formula	space group	case	method	remark	calculated energy gap [eV]
Ge3Ru4Si	R3	-	HSE06	doubtful: the step to a band edge, which was taken from another method's bands, may not hold here	0.5
AlBN2	P3m1	pressurized to 4 GPa	GW (G₀W₀@PBE)	-	5.6